Simulation summary

Task: estimate the OFR2 result for ordered LaPd₂SbAs₀.₅P₀.₅ (P2₁/m, #11) (superlattice, 2/2 stacking) (remark: doubtful: it includes the strain energy of another functional's geometry).
Answer: formation energy per atom -1.0 eV atom⁻¹

Task: estimate the GFN1-xTB (tight binding) result for wurtzite GeC (P6₃mc, #186).
Answer: stiffness matrix element C44 90.28 GPa, VRH Poisson's ratio 0.222, empirical Vickers hardness estimate 16.48 GPa, longitudinal acoustic velocity (polycrystalline average) 7.350 km/s, aggregate shear-wave velocity V_S 4.394 km/s and Debye temperature from elastic constants 624.9 K